First-principles data

Ag2ZnSiS4 (Pc) by G₀W₀@r2SCAN -> n-type Fermi surface complexity factor Nv*K* from G0W0 1, me* (G0W0, lightest direction) 0.20 mₑ, G0W0 electron effective mass along the heaviest direction 0.24 mₑ, assured Fermi surface complexity factor for electrons from G0W0 1, assured m*_DOS,e (G₀W₀) 0.21 mₑ